1. rhombohedral Rb3Tl3BaI8 (R-3m): r2SCAN+rVV10 band centre from the valence band top (filled shells, Ba 5p) -12.16 eV, electrons per atom (filled shells, I 5p) 5.6, band centre from the valence band top (filled shells, I 5p) -1.06 eV
2. tetragonal Rb2TlZnCl5 (I4/mcm): r2SCAN+rVV10 band centre from the valence band top (filled shells, Zn 3d) -5.45 eV, electrons per atom (filled shells, Cl 3p) 5.7, band centre from the valence band top (filled shells, Cl 3p) -1.55 eV
3. PbSCl (C2/m): r2SCAN+rVV10 band centre from the valence band top (filled shells, Cl 3p) -3.38 eV
4. tetragonal BaScHS2 (P4/mmm): DFT-r2SCAN band centre from the valence band top (filled shells, S 3p) -1.88 eV
5. cubic perovskite RbPbCl3: r2SCAN+rVV10 band centre from the valence band top (filled shells, Cl 3p) -3.14 eV
6. cubic Cs3SbSe3 (P213): r2SCAN+rVV10 band centre from the valence band top (filled shells, Se 4p) -1.05 eV
7. monoclinic RbPuSnSe3 (P21/m): r2SCAN+rVV10 band centre from the valence band top (filled shells, Sn 5s) -6.59 eV, electrons per atom (filled shells, Sn 5p) 2.0, electrons per atom (filled shells, Se 4p) 4.6, band centre from the valence band top (filled shells, Se 4p) -2.73 eV
8. Li2SnVBr6 (R3): r2SCAN+U+rVV10 band centre from the valence band top (filled shells, Br 4p) -2.83 eV
9. monoclinic AgBi3Te5 (C2/m): r2SCAN+rVV10 band centre from the valence band top (filled shells, Te 5s) -11.07 eV, electrons per atom (filled shells, Te 5p) 4.4, band centre from the valence band top (filled shells, Te 5p) -2.62 eV
10. FrLaHgSe3 (Cmcm): r2SCAN+rVV10 band centre from the valence band top (filled shells, Se 4p) -1.34 eV
11. RbCeCl4 (Pnma): r2SCAN+U band centre from the valence band top (filled shells, Cl 3p) -2.51 eV
12. monoclinic La2B2C3 (C2/m): DFT-r2SCAN band centre from the valence band top (filled shells, C 2p) -2.86 eV